First-principles data

When the gas-phase abstraction Ir(MeCp)(cod) + CH3 → Ir(cyclo[C(CH2)CHCHCHCH])(cod) + CH4 (cod: 1,5-cyclooctadiene) is calculated with PW6B95-D3(BJ)//ωB97X-D3(BJ) (remark: the same calculation in ωB97M-V missed its lab check on activation energies), the activation enthalpy at 298 K relative to the separated reactants on the doublet surface is 31.1 kJ/mol.
When the reaction O-H* + HfI4 → O-HfI3* + HI on TiN(111) with a full monolayer of O at the next-layer N lattice sites and 1/3 ML H bonded to O (0.93 nm² surface unit cell, gas-phase pressure of 10 Pa) is calculated with transition-state theory on r²SCAN+rVV10 (remark: not checked against measurements), the E<sub>a</sub>,des of the gaseous product at 250 °C (Arrhenius) is 0.27 eV, the log10 of the frequency factor for desorption of the gaseous product in s⁻¹ at 250 °C is 14.7 and the log10 of the desorption rate constant of the gaseous product in s⁻¹ at 250 °C is 12.1.
When the reaction Zn* + 2 HCl(g) + NH3(g) → Zn vacancy holding 2 H + ZnCl2(NH3)(g) at a top Zn atom (originally bonded to 3 O) on clean (10-10) facet of wurtzite-structure ZnO (1.34 nm² supercell) is calculated with RPBE//r²SCAN+rVV10 (remark: not checked against measurements), the overall reaction energy per atom removed is -2.25 eV.
We ran HISS on the point defect H<sub>i</sub> in diamond-cubic Ge (space group Fd-3m, No. 227) (total magnetic moment 1 μB for q = 0 and 0 μB for q = -1, metastable configuration at q = 0) (remark: one charge is never the lowest (negative U); such values missed their lab check) and found that its 0 K emission peak width (FWHM) for capture of a CBM electron by the 0 charge state is 0.15 eV.
When a freestanding 1.15 nm thick membrane with (111) surface orientation, made of Al (space group Fm-3m, No. 225) (5-atomic-layer slab, ordered F adsorption on the top side at a coverage of 7.3 × 10¹⁴ atoms/cm², conduction along [10-1] at 300 K) is calculated with DFT-r2SCAN (remark: not checked against measurements), the width-normalized ballistic conductance at ΔE<sub>F</sub> = -0.2 eV is 13.5 G₀/nm, the width-normalized ballistic conductance at ΔE<sub>F</sub> = -0.1 eV is 14.4 G₀/nm, the width-normalized ballistic conductance at ΔE<sub>F</sub> = +0.1 eV is 15.9 G₀/nm and the width-normalized ballistic conductance at ΔE<sub>F</sub> = +0.2 eV is 16.0 G₀/nm.
When gaseous BH3(thf) (name: trihydrido(tetrahydrofuran)boron) is calculated with ωB97M-V//ωB97X-D3(BJ) (remark: not checked against measurements), the vertical ionization energy is 10.22 eV and the adiabatic IP is 8.56 eV.
When wurtzite Al<sub>0.67</sub>Sc<sub>0.33</sub>N:Zn (6.25% of cation sites) with compensating N vacancies (2.08% of N sites) (σ = 0, Al<sub>29</sub>Sc<sub>16</sub>Zn<sub>3</sub>N<sub>47</sub> SQS (one configuration), homogeneous P reversal, wurtzite → h-BN-like → inverted wurtzite) is calculated with r²SCAN+rVV10, the half of the polarisation reversal 2P_s along the c-axis is 106.2 μC/cm², the average relative displacement of anions and cations on polarization reversal is 1.040 Å and the effective charge per anion over the polarization reversal path is -3.03 e.
When the CN adlayer on the Al-terminated Al<sub>3</sub>Ti(110) surface (supercell area of 1.4 nm²) is calculated with RPBE//rev-vdW-DF2 (remark: not checked against measurements; the surface itself rearranges; at best metastable in rev-vdW-DF2; may be far too high, as forms that rebuild the surface were set aside), the average formation energy per adsorbate at a coverage of 10.0 nm⁻², relative to gas-phase CH<sub>4</sub>, NH<sub>3</sub> and H<sub>2</sub> is 2.80 eV.
When the reaction cyclo[CCH2CH2CHCHCHCH2CH]* + O* → cyclo[CCCH2CH2CHCHCHCH2]* + OH* on Rh(211) is calculated with RPBE//rev-vdW-DF2, the E<sub>TS</sub> − E<sub>IS</sub>, with the reactants adsorbed separately as the initial state is 1.21 eV.
We ran r²SCAN+rVV10 on one Cr atom on free-standing monolayer 1H-MoS2 with two neighbouring S vacancies in the upper face (remark: not checked against measurements; assumes that the spin changes freely) and found that its activation energy for passing through the sheet from above, starting from the landing site is 3.12 eV and its ΔE‡ for upward passage through the sheet, relative to the landing site on the lower face is 2.26 eV.
When gaseous ZrCl(NH2)2 (name: diamidochlorozirconium) is calculated with binary-encounter-Bethe (BEB) theory on Hartree-Fock orbitals with an ωB97M-V threshold (remark: not checked against measurements; Hartree-Fock's electronic state may differ from DFT's), the electron-impact ionisation rate coefficient for Maxwellian electrons at kT = 2 eV is 8.9e-16 m³/s, the electron-impact ionisation rate coefficient for Maxwellian electrons at kT = 3 eV is 4.7e-15 m³/s, the electron-impact ionisation rate coefficient for Maxwellian electrons at kT = 5 eV is 2.3e-14 m³/s and the electron-impact ionisation rate coefficient for Maxwellian electrons at kT = 10 eV is 1e-13 m³/s.
We ran rev-vdW-DF2 on the Langmuir-Hinshelwood step O* + C5H5* → OH* + cyclo[CCHCHCHCH]* on the (10-15) facet of Ru (remark: not checked against measurements) and found that its reaction energy relative to isolated adsorbed species, without coadsorbate interactions is 0.08 eV.
When alpha-ZrSb<sub>2</sub> (r2SCAN-optimized geometry with lattice parameters c < a < b) is calculated with r²SCAN + SOC, the average Fermi velocity is 3.99 ×10⁵ m/s.
When the point defect B<sub>Si</sub> in sinoite (Si<sub>2</sub>N<sub>2</sub>O) (lowest-energy configuration for each charge state) is calculated with DFT-r2SCAN (remark: not checked against measurements), the relaxation volume in charge state +1 with the Fermi level at the valence band maximum is -11.3 Å^3 and the relaxation volume in charge state +1 with the Fermi level at the conduction band minimum is -0.7 Å^3.
We ran DFT-PBEsol on interfacial Zn in the Rh(111)/Ti-TiN(111) coincidence interface (Ti-terminated TiN) (area per solute 1.00 nm², supercell with 16:13 surface cells, rotation angle 13.9°, in-plane strains in TiN of -0.4% and -0.4%) (remark: not checked against measurements; an idealized interface, with no sites tried inside the TiN) and found that its impurity segregation energy from substitutional solution in bulk rhodium, energetically most favourable site (negative if bound) is -0.16 eV.
When the point defect Ta<sub>i</sub> in cubic BAs (space group F-43m, No. 216) ([defect] = 1×10²⁰ cm⁻³, q = +1, ignoring scattering from mobile carriers) is calculated with HSE06 (partly with r²SCAN force constants) + T-matrix and Boltzmann transport (remark: the same calculation in r2SCAN missed its lab check on dopants that give free carriers; from a small supercell, whose images affect the defect strongly), the κ<sub>ph</sub> at T = 200 K is 82.4 W/mK, the κ<sub>ph</sub> at T = 400 K is 57.6 W/mK and the κ<sub>ph</sub> at T = 600 K is 48.2 W/mK.
We ran r²SCAN+rVV10 on SiMe3(OEt) adsorbed on amorphous SiO2 with 4.1 Si-CH3 per nm² (coverage 0.69 per nm², intact) (remark: one small patch, and a learned potential made the glass) and found that its closest nonbonded contact between adsorbate H and surface O is 2.45 Å and its largest C-O bond length change upon adsorption is 0.013 Å.
When the molecular H<sub>2</sub> interstitial defect in amorphous InZnO (In/Zn = 1/1) (mean of void-adjacent sites) is calculated with r²SCAN + transition-state theory (remark: a learned potential made the glass; not checked against measurements), the log10 hop frequency per second over the lowest barrier taking H<sub>2</sub> to one H bonded to a metal plus a hydroxyl, charge 0, 100 °C is 7.5, the log10 hop frequency per second over the lowest barrier taking H<sub>2</sub> to one H bonded to a metal plus a hydroxyl, charge 0, 250 °C is 8.8 and the log10 hop frequency per second over the lowest barrier taking H<sub>2</sub> to one H bonded to a metal plus a hydroxyl, charge 0, 400 °C is 9.5.
We ran HSE06 on r²SCAN geometries on an O atom (bonded to 4 In; 3.67 Å from the defect) at an O vacancy holding one H (charge +1; as H on metal; the missing O was bonded to 3 In and 1 Zn; nearest metals Zn at 2.2 Å, In at 2.2 Å, In at 2.3 Å, In at 2.3 Å and Zn at 3.4 Å) in amorphous In-Zn mixed oxide with a molar In-to-Zn ratio of 2:1 (remark: such values missed their lab check; a learned potential made the glass) and found that its ¹⁷O quadrupolar coupling constant C_Q is 3.75 MHz.
When WF<sub>6</sub> on am-HfO<sub>2</sub> with a surface OH concentration of 6.7×10¹⁴ cm⁻² (adsorbed as the whole molecule, 0.84 per square nanometre) is calculated with HSE06-D3//r²SCAN+rVV10 (remark: not checked against measurements; partly dissociated, with a bond stretched by over 18%; one small patch, and a learned potential made the glass; a bond of the surface opens), the adsorption energy, defined as E(adsorbate/surface) − E(surface) − E(free adsorbate) is -1.92 eV.
When gaseous OsCl4 (name: osmium tetrachloride) is calculated with binary-encounter-Bethe (BEB) theory on Hartree-Fock orbitals with an ωB97M-V threshold (remark: not checked against measurements; Hartree-Fock's electronic state may differ from DFT's; a ground state's spin is unsure), the peak total electron-impact ionisation cross-section is 16.2 Å² and the E(σ<sub>max</sub>) for electron-impact ionization is 74 eV.
We ran DFT-r2SCAN on a stack of amorphous Al2O3 between TaN(001) electrodes (interface 1) (remark: one small model of the interface; the same calculation in HSE06 failed its lab check on electron barriers) and found that its energy separation of the Fermi level above the oxide valence band maximum is 3.94 eV.
When the product complex in the Al(SiCl<sub>3</sub>)(CH<sub>3</sub>)<sub>2</sub> + SiHCl<sub>3</sub> silylation channel of the gas-phase AlH(CH<sub>3</sub>)<sub>2</sub> + Si<sub>2</sub>Cl<sub>6</sub> reaction (2S+1 = 1) is calculated with PBE0-D3(BJ)//ωB97X-D3(BJ) (remark: not checked against measurements), the relative enthalpy at 298 K (vs. separated reactants) is -57.0 kJ/mol.
When the surface reaction Ir(CH<sub>3</sub>C(CH<sub>2</sub>)CH<sub>3</sub>)(CO)<sub>3</sub>(ads) → Ir(CO)<sub>3</sub>(ads) + CH<sub>3</sub>C(CH<sub>2</sub>)CH<sub>3</sub>(ads) on IrAl(110) with mixed Al/Ir termination is calculated with harmonic transition-state theory on r²SCAN+rVV10//rev-vdW-DF2 (remark: the same calculation in rev-vdW-DF2 missed its lab check on barriers; no saddle, and the path may rise further), the log10 k<sub>fwd</sub> (s⁻¹) at 200 °C is 11.0, the log10 k<sub>fwd</sub> (s⁻¹) at 300 °C is 11.3, the log10 k<sub>fwd</sub> (s⁻¹) at 400 °C is 11.6 and the log10 k<sub>b</sub> (s⁻¹ per site, unit coverages) at 300 °C is 6.4.